DFT results

We ran LAK on r²SCAN geometries on an In atom (with a share of the trapped electrons; neighbours O at 2.14, 2.19, 2.25, 2.32 and 2.40 Å; nearest metal Zn at 2.73 Å; 2.82 Å from the defect) at interstitial H (charge -1; as a hydroxyl; nearest metals Zn at 2.4 Å, Zn at 2.6 Å, In at 2.8 Å, In at 2.8 Å and In at 2.9 Å) in amorphous InGaZnO4 (a-InGaZnO4) (remark: such values missed their lab check, which had only other elements; a learned potential made the glass; it may ionize in a larger cell; metals trap two of the electrons, and in HSE06 such forms are almost never as stable as charge +1) and found that its ¹¹⁵In NQCC (C_Q) is 265 MHz and its EFG asymmetry parameter η is 0.88.